DFT-r2SCAN run on Nb4Ru in C2/m, (40-1) surface (remark: on (40−1), O next to Nb, H to Nb and Ru) finished: energy barrier for H2O dissociation from the molecularly adsorbed state (r²SCAN) = 0.13 eV, energy of dissociatively adsorbed H2O with adjacent fragments, using the r²SCAN functional = -2.98 eV, E_TS for H2O dissociation in r2SCAN = -0.629 eV
the study of adsorption in HSE06 (starting from r2SCAN's structures) run on rock-salt SrTe in Fm-3m, (100) surface finished: energy of hydrogen adsorption with the Heyd–Scuseria–Ernzerhof (HSE06) functional = 1.79 eV
DFT-r2SCAN run on BaPd3Zn2 in P6/mmm, (30-31) surface finished: surface energy = 1.11 J/m²
r2SCAN+rVV10 run on Cd4Te3Se in I-42m, (110) surface finished: ionization potential (semilocal DFT) = 5.63 eV, semilocal electron affinity χ = E_vac − E_C = 4.56 eV
DFT-r2SCAN run on Mg2PdGa3 in Cm finished: density ρ = 5.73 g/cm3, formation energy with respect to competing phases = 18 meV atom⁻¹, cohesive energy (E_coh) = 3.04 eV/atom, density of states at the Fermi energy = 0.29 per eV per atom
DFT-r2SCAN run on BaMg6Ge2 in P4/mmm finished: bulk modulus = 44 GPa
DFT-HSE06 run on O3-NaScO2 in R-3m finished: calculated VBM–CBM gap = 5.87 eV
r2SCAN+rVV10 run on YNiBN in P4/nmm finished: bulk modulus = 198 GPa
HSE06, as a correction to r2SCAN run on ilmenite sodium niobium oxide, (0001) surface finished: HSE06 electron affinity = 0.65 eV, HSE06 ionisation potential (IP) for the lowest-energy facet = 6.41 eV
RPBE run on MnIr5 in P2/m, (001) surface finished: RPBE adsorption energy of H = -0.23 eV
DFT-r2SCAN run on Rh2HfIn in I4/mmm, (213) surface finished: surface energy = 1.90 J/m²
DFT-r2SCAN run on Mg31Ru32SnP32 in Cm finished: total magnetic moment per atom = 0.00 Bohr magnetons per atom
the study of doping limits (r2SCAN, against HSE06's band edges) run on Pb2GeS4 in P2_1/c finished: n-type pinning energy below the CBM = 0.86 eV
DFT-r2SCAN run on Sc3InO in Pm-3m finished: atomic volume = 17.4 Å3/atom
DFT-HSE06 run on CdGa10O16 in R3m finished: calculated VBM–CBM gap = 3.62 eV
r2SCAN+rVV10 run on V3WSb4O20 in P2 finished: density ρ = 5.52 g/cm3, formation energy with respect to competing phases = 189 meV atom⁻¹, cohesive energy (E_coh) = 5.08 eV/atom, density of states at the Fermi energy = 0.11 per eV per atom
DFT-r2SCAN run on Ti4CrBi2 in I4/mcm finished: atomic volume = 20.2 Å3/atom
DFT-HSE06 run on NdCrO4 (neodymium chromate(V)) in I4_1/amd (remark: 4f levels left out) finished: calculated smallest direct gap = 1.91 eV
DFT-r2SCAN run on monoclinic strontium zinc tungstate, (010) surface finished: ionization potential = 6.18 eV
DFT-r2SCAN run on Na2Si2H in C2/c finished: formation energy per atom = -0.08 eV/atom
DFT-r2SCAN run on Ce2NiRu in P2_1/c finished: bulk modulus = 79 GPa
DFT-r2SCAN run on Rh5Pt2 in I4/mmm, (001) surface finished: surface energy = 1.84 J/m²
the study of adsorption in HSE06+D4 (starting from r2SCAN+rVV10's structures) run on CdZn2Se3 in Cc, (010) surface finished: ΔE_ads of O (HSE06-D4) = 2.38 eV, ΔE_ads of S (HSE06-D4) = 0.75 eV, ΔE_O* − ΔE_S* at the HSE06-D4 level = 1.635 eV
DFT-r2SCAN run on ordered Mg0.5Cd0.5O in R-3m, point defect Na_i (remark: with one Mg atom pushed out of its site, may include the filling of a band) finished: binding energy of an extra sodium atom to the host lattice = -4.01 eV, intercalation voltage for one added Na atom = -4.01 V
DFT-r2SCAN run on KTbPdO3 in C2/m, neutral O vacancy (remark: 4f moments left out) finished: change in net spin moment caused by a single vacancy = 0.00 μ_B
DFT-r2SCAN run on TaRhGa in P63/mmc, (10-12) surface finished: work function Φ = 4.54 eV
DFT-r2SCAN run on Ba2SrTeO6 in C2/m finished: total magnetic moment per atom = 0.00 Bohr magnetons per atom
r2SCAN+rVV10 run on BiIn3S6 in P21/m finished: elastic shear modulus = 22 GPa, E-modulus = 55 GPa
DFT-r2SCAN run on Y5Ge4 in Cmce, (001) surface finished: surface energy = 1.10 J/m²
DFT-r2SCAN run on Sr2BiO4 in Pbam finished: density ρ = 6.57 g/cm3, formation energy with respect to competing phases = 41 meV atom⁻¹, cohesive energy (E_coh) = 4.72 eV/atom, density of states at the Fermi energy = 0.29 per eV per atom
DFT-HSE06 run on La3AsS6 in Cmc2_1 finished: calculated VBM–CBM gap = 2.70 eV
DFT-r2SCAN run on PbPd2O4 in I4_1/a, neutral point defect Va_O, O-rich finished: formation energy = 2.20 eV